Q: What does DFT-r2SCAN give for the (001) surface of CaGd5Y2N8 [I4/mmm]?
A: The surface energy is 1.02 J m⁻².

Q: What does DFT-r2SCAN give for the (011) surface of ScInAl2O6 [Pna21]?
A: The surface energy is 1.23 J m⁻².

Task: estimate the r2SCAN+rVV10 result for a (10-1)-oriented Mg3Rh2Cu2CdSb4 surface [Pm].
Answer: surface energy 1.17 J m⁻²

Task: estimate the DFT-r2SCAN result for a (21-34)-oriented Ca3PtO6 surface [R-3].
Answer: surface energy 1.08 J m⁻²

Task: estimate the DFT-r2SCAN result for a (102)-oriented BeZnSi2As4 surface [I-4].
Answer: surface energy 0.91 J m⁻²

Q: What does DFT-r2SCAN give for the (001) surface of MgMnGa2N4 [Pmn21]?
A: The surface energy is 1.29 J m⁻².

Task: estimate the DFT-r2SCAN result for a (001)-oriented VMo2Si6 surface [C222].
Answer: surface energy 2.18 J m⁻²

Q: What does DFT-r2SCAN give for a (001)-oriented Zr3Ti4Al13 surface [P4/mmm]?
A: The surface energy is 1.57 J m⁻².

Task: estimate the DFT-r2SCAN result for a (221)-oriented Os2SnSi3 surface [C222_1] (remark: may be polar).
Answer: surface energy 1.37 J m⁻²

Q: What does DFT-r2SCAN give for a (331)-oriented CaF2-type PtGa2 surface?
A: The surface energy is 1.11 J m⁻².

Q: What does DFT-r2SCAN give for a (211)-oriented Co4GaAl3 surface [Im-3m]?
A: The surface energy is 2.49 J m⁻².

Q: What does DFT-r2SCAN give for a (001)-oriented TlAgMgHgSe4 surface [I-4]?
A: The surface energy is 0.35 J m⁻².

Q: What does DFT-r2SCAN give for the (201) surface of Ti4Re2OsPd [P4/mmm]?
A: The surface energy is 2.99 J m⁻².

Q: What does DFT-r2SCAN give for the (110) surface of Fe3Pd5 [Cmmm]?
A: The surface energy is 1.83 J m⁻².

Task: estimate the DFT-r2SCAN result for a (101)-oriented CeHfO4 surface [I4_1/a].
Answer: surface energy 1.17 J m⁻²

Task: estimate the DFT-r2SCAN result for a (10-10)-oriented HfTiN2 surface [P6_3/mmc].
Answer: surface energy 2.17 J m⁻²